Calculated properties

| crystal | space group | case | method | remark | result | lab value |
|---|---|---|---|---|---|---|
| Cr at the coincidence interface of Mo(001) with TiN(001) | - | one solute atom per 0.79 nm², matched at 8:9 surface cells, rotated by 45°, TiN strained by -0.7% and -0.7% | PBEsol | not checked against measurements; an idealized interface, with no sites tried inside the TiN | E_seg at the most favorable segregation site, relative to a substitutional site in bulk Mo (negative if bound) -0.80 eV | - |
| monoclinic zirconium dioxide | - | Os atom occupying a Zr lattice site (Os_{Zr}), charge -1, spin 1/2, about C1 symmetry, nucleus: O with 1 Os at 2.01 Å and 2 Zr at 2.01 to 2.15 Å, 2.01 Å from the atom with the most spin | DD-PBE0 on HSE06 geometries | - | ¹⁷O Fermi contact term -2.98 MHz; ¹⁷O dipolar hyperfine coupling T (A∥ = a_iso + 2T) -6.29 MHz; ¹⁷O quadrupole coupling constant -3.24 MHz; local spin population from Voronoi analysis 0.044 electrons | - |
| MgO | Fm-3m | B on Mg's site next to Ti on Mg's site, in its lowest form at each charge | r²SCAN | the supercell may bias an open shell's anisotropy; not checked against measurements | lowest (most negative or least positive) strain derivative of the formation energy among defect orientations, (001) biaxial tension, charge state +2, Fermi level at the valence band maximum -104 meV/%; upper bound over defect orientations of the formation energy change per unit tensile biaxial strain in the (001) plane, charge +2, Fermi level at VBM -60 meV/%; strain derivative of the defect formation energy for uniaxial stress along [110] (tensile strain positive), charge state +2, E_F at the VBM, minimum over defect orientations -72 meV/%; max. dE_f/dε over orientations (uniaxial stress ∥ [110], tensile ε > 0, q = +2, E_F = E_VBM) -9 meV/% | - |
| the gas-phase protolysis Rh(hfac)(CO)2 + HI → RhI(CO)2 + Hhfac | - | Hhfac: hexafluoroacetylacetone (enol), hfac: hexafluoroacetylacetonate | ωB97X-D3(BJ) | - | d(Rh–I) of the new bond in the first product 2.53 Å; Mayer bond order of the new Rh-I bond in the first product 0.92; q_Rh (Hirshfeld, product 1) 0.21 e; new H–O bond length in the second product 0.99 Å; MBO(H–O) for the new bond in the second product 0.88 | - |
| amorphous SiO2 bearing 2.1 trimethylsiloxy groups and 2.1 OH groups per nm² | - | etch step (*O)3Si(OSi(CH3)3) + HCl(g) → (*O)3SiCl + Si(CH3)3(OH)(g) (HCl replacing OSi(CH3)3), initial d(Si-O) = 1.59, 1.61, 1.65, 1.65 Å at the reacting Si, 1.59 Å bond broken, cell area 1.45 nm² | r2SCAN+rVV10 | one patch of a glass that a learned potential made; one site of one small amorphous model; the saddle covers only a later part of the step | zero-point energy term ΔZPE in the reaction barrier from the adsorbed state 0.05 eV; zero-point correction to the barrier measured from the separated reactants 0.11 eV | - |
| β-Si3N4(0001) with surface densities of 6.0 nm⁻² for NH2 and 6.0 nm⁻² for NH | - | band of the symmetric Si-N stretch of NH bonded to two Si (mixed with the antisymmetric Si-O stretch of O bonded to C and Si; the lower in wavenumber of 2 such; one mode per cell) at the reacting site after the step N-H* + Si(nPr)(OMe)3 → N-Si(nPr)(OMe)2* + MeOH, cell area 1.5 nm² | PBEsol | such values missed their lab check in r2SCAN+rVV10; the product may have lower forms | ω_harm 751 cm⁻¹ | - |
| aqueous half-reaction [GeCl(OH)3] + 2 e⁻ ⇌ [GeOCl(OH)]²⁻ + H2O | - | - | r2SCAN-D4/SMD//B3LYP-D4 with 12 explicit outer waters | the method's mean absolute error on like measurements is 0.30 V | E°_red (vs. SHE) -0.72 V | - |
| MoN (molybdenum mononitride) | #62 | Br interstitial migration, stable site: Br in place of N, N pushed out, slowest path, the [001] direction | r2SCAN+rVV10 + harmonic transition-state theory on rescaled r2SCAN geometries and vibrations | not checked against measurements; the small cell strains the interstitial, raising its energy; the small cell strains the saddle, raising its energy; the barrier along one axis is at rougher settings; one hop wasn't confirmed by a DFT saddle, so a barrier may be higher; a lower path may have been missed; most of the impurity would be trapped at vacancies, so a measured diffusivity would be lower | base-10 logarithm of the diffusivity D (m²/s) at 100 °C -74.8; base-10 logarithm of the diffusivity D (m²/s) at 400 °C -44.4; base-10 logarithm of the diffusivity D (m²/s) at 800 °C -30.4; activation energy for diffusion from the Arrhenius slope at 400 °C 5.03 eV; base-10 logarithm of the Arrhenius prefactor for diffusion in m²/s at 400 °C -6.8 | - |
| the reaction AlH2* + CuI* → AlH2I* + Cu* on Al/Cu-terminated θ-CuAl2(101) | - | - | rev-vdW-DF2 | - | r(Cu···I) of the scissile bond in the transition structure 3.21 Å; Al-I bond length in the transition state (forming bond) 2.86 Å; abs(ν_imag) at the TS, rigid slab 31 cm⁻¹; total net Bader charge of the adsorbed species in the TS geometry -1.14 e; E_ZPE(TS) − E_ZPE(IS) 0.00 eV | - |
| interstitial-type Zn defect near the boundary of non-crystalline HfO2 on non-crystalline InGaZn4O7 | - | 0.5 Å into the amorphous HfO2 from interface 2, bonded to 5 O at charge +2, Fermi level at the VBM of amorphous InGaZn4O7, against hcp Zn | r²SCAN | one site in one model; not checked against measurements | defect formation energy in charge state +2 -4.32 eV | - |
| zincblende gallium arsenide | #216 | Ag atom occupying a Ga lattice site (Ag_{Ga}), global-minimum configuration found for each charge state | HSE06 | - | transition level ε(−1/−2) measured from the VBM 0.55 eV; pressure coefficient of ε(-1/-2) − E_V 10 meV/GPa; rate of change with pressure of E_C − E_T for the (-1/-2) level 107 meV/GPa | GaAs (F-43m): defect level above the valence band = 0.238 eV (for Ag, acceptor, second of two levels) |
| glassy In2O3 | - | O atom (bonded to 3 In at 1.99 to 2.11 Å), defect-free, melt-quenched sample 7 | r2SCAN with semicore states | such values missed their lab check; a learned potential made the glass | ¹⁷O quadrupole coupling constant (C_Q) 5.63 MHz | - |
| Si3Ge:Sb (P-4m2, [Sb] = 1.9×10²⁰ cm⁻³, 1.56% of Ge sites) | - | ordered alloy phase, periodic dopants in the neutral charge state, undoped r2SCAN lattice vectors, spin-orbit effects omitted | r²SCAN | the same calculation in HSE06 missed its lab check; the sampled k-points may miss some valleys | optical effective mass m*_opt of the dopant-free host with as many extra electrons and a uniform neutralizing background 0.451 m_0; unscreened plasma energy ħω_p of the undoped host at the same electron density in jellium 0.759 eV | - |
| anatase TiO2(101) with 7.8 HCl per nm² adsorbed on the clean surface | - | removal of one surface atom as H2O(g), 1.16 nm² surface cell | rev-vdW-DF2//r2SCAN+rVV10 | not checked against measurements; a rebuilt layer, which a real surface needn't reach; an upper bound | minimum removal energy over the sites sampled, any ligands coming from the surface 0.59 eV | - |
| an interstitial O2 molecule in amorphous In-Ga-Zn oxide (In:Ga:Zn = 2:1:3) | - | at a site beside a void where it rests at charge 0 as a triplet O2 molecule, with O bonded to Zn at 2.36 Å, Zn at 2.43 Å, and O bonded to Zn at 2.20 Å, Fermi level at the conduction band minimum, against O2 gas | HISS | a learned potential made the glass; not checked against measurements, and a related check on crystals missed; without dispersion; one site in one model; includes a lasting rearrangement of the glass | formation energy in charge state -2 -0.68 eV | - |
| interstitial H in non-crystalline SnO2 | - | number of atoms: 156, sample index: 5 | HSE06 | a learned potential made the glass; not checked against measurements; the RPA puts such levels lower in energy | thermodynamic transition level (+1/-1) below E_C (most favorable site per charge state, only hydride configurations at q = -1) -1.34 eV; energy of the conduction band minimum relative to the (+1/-1) transition level, between each charge state's most favourable site -0.69 eV | - |
| clean TiN(100) | - | Si atom (in Cl3Si; bonded to 3 Cl, and to Ti of the surface; one of 2 alike) of the adsorbed product of the step Si2Cl6 → SiCl3* + SiCl3* (SiCl3 = trichlorosilyl), surface concentration Γ = 0.86 nm⁻² | PBEsol ΔSCF on r2SCAN+rVV10 geometries | its lab check passed, but had no case like this; the product may have lower forms | E_B(Si 2p3/2) (E_F = 0, calibrated to one experimental line) 101.85 eV | - |
| hydroxylated monoclinic HfO2(-111), with 2.3 terminal OH and 2.3 bridging OH per nm² | - | band of the antisymmetric C-H stretch of CH3 bonded to S (2 modes per cell) at the reacting site after the step OH* + MeSO3H → O3SMe* + H2O, 1.3 nm² cell | PBEsol | the product may have lower forms | avg. bond length (stretching bonds) 1.100 Å | - |
| Hf0.5Zr0.5O2 in the tetragonal P42/nmc structure with Sr replacing 3.12% of the cations, charge-balanced by vacancies on 1.56% of the O sites | - | lattice-matched to the polar phase's (111) plane under -3% biaxial strain, own minimum-energy orientation, cation disorder from a single Zr16Hf15SrO63 SQS | HSE06 on r2SCAN+rVV10 geometries | the same calculation in r2SCAN+rVV10 missed its lab check; the tetragonal cell is distorted, and is tetragonal only on average | film energy relative to the polar orthorhombic phase (Pca2_1) film -26.8 meV per formula unit | - |
| ordered Mg0.125Zn0.875Se | #216 | Ge atom occupying a Se lattice site (Ge_{Se}), ordered alloy, 16e, Zn×4 at 2.47 Å on average | r2SCAN with HSE06 band edges | a further charge may be stable | maximum stable charge state, q_max 4 e; lowest stable charge state q -2 e | - |
| a-In-Ga-Zn-O (In:Ga:Zn = 1:3:2) containing an H_i defect | - | number of atoms: 168, sample index: 3 | HISS + transition-state theory with r2SCAN prefactors | a learned potential made the glass; the activation energy is too high, to judge by measurements | log10 of the pre-exponential factor of the diffusion coefficient in cm²/s, q = +1, from 100 to 400 °C -2.0 | - |
| outward Cl diffusion step at the NiAl(110) surface terminated by Al and Ni | - | 1.4 Cl/nm², subsurface (2.15–4.3 Å) → surface, most stable sites | r2SCAN+rVV10 on rescaled rev-vdW-DF2 geometries | not checked against measurements; the saddle leads to a state with a displaced host atom; not the effective barrier, as the route passes a lower minimum that would trap the atom | energy of the saddle point relative to the starting site, without zero-point energy 0.14 eV | - |
| HfSi(210) surface reaction SiF2I2* → SiFI2* + F* (Si-terminated slab, cell edges b < c < a) | - | - | rev-vdW-DF2 | this method missed its lab check; an adsorbate has partly split; it probably has a faster way to split | transition-state energy relative to the adsorbed reactant 0.89 eV | - |
| a single Re adatom on Al(111) | - | - | r2SCAN+rVV10 in VASP | this method missed its lab check on barriers; the adatom is metastable, as it's lower once it enters or rearranges the surface; functionals disagree on its spin | activation energy for adatom hopping along the easiest direction 0.293 eV | - |
| a-In-Zn-O (cation ratio In:Zn = 1:2) | - | In atom (bonded to 5 O and 1 H; to 6 O without the defect; 2.28 Å from the defect) at interstitial H (charge -1; as H on metal; nearest metals Zn at 1.8 Å, In at 1.9 Å, In at 2.3 Å, Zn at 2.8 Å and Zn at 3.2 Å) | HSE06 on r2SCAN geometries | such values missed their lab check, which had only other elements; a learned potential made the glass; usually not the lowest form at this charge; includes a lasting rearrangement of the glass | ¹¹⁵In quadrupolar coupling constant C_Q 329 MHz | - |
| TaN (tantalum nitride) | #189 | ε-phase, [2-1-10] tension, all other stress components relaxed | RPBE | - | σ_true at 1% tensile strain 4.11 GPa; σ_true at 2.5% tensile strain 10.1 GPa; σ_true at 5% tensile strain 19.4 GPa; σ_true at 7.5% tensile strain 27.7 GPa; σ_true at 10% tensile strain 35.1 GPa; σ_true at 12.5% tensile strain 41.4 GPa | - |
| a-In-Ga-O (cation ratio In:Ga = 2:1) | - | O atom (bonded to 4 In; 2.97 Å from the defect) at an O vacancy (charge 0; the missing O was bonded to 4 In; nearest metals In at 1.8 Å, In at 2.1 Å, In at 2.3 Å, In at 2.7 Å and Ga at 3.7 Å) | r²SCAN | not checked against measurements; a learned potential made the glass; with the core hole its sign may differ | initial-state O 1s binding energy relative to the average for oxygen in the defect-free film 0.35 eV; change in the atom's initial-state O 1s binding energy on introducing the defect 0.09 eV | - |
| self-trapped holes (a peroxide at charge +2) in amorphous In-Ga-Zn oxide (In:Ga:Zn = 2:3:1) | - | site: O at the VBM (atoms within a few Å), original neighbours Ga 1.90 Å, Zn 1.96 Å, In 2.09 Å, E_F at E_CBM, vs. perfect film | HISS | a learned potential made the glass; not checked against measurements, and a related check on crystals missed; one site in one model | formation energy in charge state +2 4.15 eV | - |
| hafnon (hafnium silicate) | - | vacancy–F defect pair (V_{O}–F_{O}), charge 0, spin 1/2, about Cs symmetry, nucleus: O with 1 Si at 1.63 Å and 2 Hf at 2.13 to 2.24 Å, 2.97 Å from the atom with the most spin | DD-PBE0 on HSE06 geometries | this charge is never the stable one; the sign means little, as η is near 1 | ¹⁷O quadrupole coupling constant -2.91 MHz | - |
| V_O near the Al2O3/4H-SiC(0001) interface | - | 3.4 Å into the amorphous Al2O3 from interface 1, the Si face, (0001), of 4H-SiC against Al2O3, total charge +1, reaction: H in the O vacancy → the vacancy + H on a nearby anion | r2SCAN + transition-state theory with a kT/h prefactor | one path at one site in one model; may include a change elsewhere in the stack; more than one step, with one saddle converged; not checked against measurements | lg(k_f/s⁻¹), ZPE-corrected, at 125 °C -23.4; lg(k_f/s⁻¹), ZPE-corrected, at 400 °C -8.3 | - |
| 4H-SiC | P63mc | B on Si's site next to Cl on C's site, 4H polytype, charge -1, spin 1/2, on the hexagonal site of C and the quasi-cubic site of Si, about C1 symmetry, nucleus: C with 4 Si at 1.88 to 1.89 Å, 4.42 Å from the atom with the most spin | HSE06 | - | principal ¹³C hyperfine coupling constant of smallest magnitude 21.6 MHz; ¹³C hyperfine principal value A_2 (intermediate in magnitude) 21.7 MHz; largest-magnitude principal component of the carbon-13 HFC tensor 26.1 MHz; core-polarization contribution to the ¹³C isotropic hyperfine coupling constant -1.03 MHz | - |
| amorphous In-Ga-Zn oxide (In:Ga:Zn = 1:1:4) | - | O atom (neighbours Zn at 1.93 Å (which has 4 O), Zn at 1.98 Å (5 O), Zn at 1.99 Å (4 O), Zn at 2.10 Å (5 O)), defect-free, quenched sample 5, 1 eV broadening, energy scale calibrated to ZnO's measured peak | r2SCAN with a full core hole | not checked against measurements; a learned potential made the glass | O K-edge XANES peak height (absolute cross section, peak 1 of 2) 1.23 Mb; O K-edge absorption cross section at the 2nd of 2 peaks 0.85 Mb | - |